DFT results

| formula | space group | system | theory | remark | result |
|---|---|---|---|---|---|
| Ta6CN5 | Amm2 | - | r2SCAN | - | energy of formation -1.2 eV per atom |
| Ti5ZnAl4 | P4/mmm | - | HSE06 | doubtful: it includes the strain energy of another functional's geometry | energy of formation -0.4 eV per atom |
| Cr3N | P6322 | -1.5% biaxial strain in the (0001) plane | HSE12s | - | lowest optical phonon at the zone centre (negative if imaginary) -217.1 cm⁻¹ |
| Ta2TiCo9 | P-3m1 | +3% biaxial strain in the (0001) plane, other dimensions held | PBEsol | without LO-TO splitting | top optical phonon 268 cm⁻¹ |